monoclinic CSiSn in Cm, #8, on the lattice of GeSiC; MACE-MPA-0 (machine-learned potential) (remark: doubtful: it relaxed to a cell whose proportions differ from the given one's by over 8%; without LO-TO splitting); highest zone-center phonon: 1153 cm-1